Calculated properties

When Pt2Ru [#71] is calculated with DFT (r2SCAN), the site-projected magnetic moment of Ru is 1.07 μB and the site-projected magnetic moment of Pt is 0.19 μB.
We ran DFT (r2SCAN) on EuO4V [#88] and found that its site-projected magnetic moment of Eu is 5.98 μB and its site-projected magnetic moment of O is -0.03 μB.
We ran r2SCAN+U on BaCa2F8V [#10] and found that its site-projected magnetic moment of V is 2.33 μB.
We ran r2SCAN+U on Br6K2LiNp [#14] and found that its site-projected magnetic moment of Np is 3.77 μB.
When Cl6Fr2Pu [#164] is calculated with r2SCAN+rVV10, the site-projected magnetic moment of Pu is 3.86 μB.
When FIr2La4 [#227] is calculated with DFT (r2SCAN), the site-projected magnetic moment of La is 0.03 μB.
When N2S3U2Y [#139] is calculated with DFT (r2SCAN), the site-projected magnetic moment of U is 1.31 μB and the site-projected magnetic moment of N is -0.14 μB.
We ran DFT (r2SCAN) on CaMg4Y5 [#123] and found that its site-projected magnetic moment of Ca is 0.04 μB.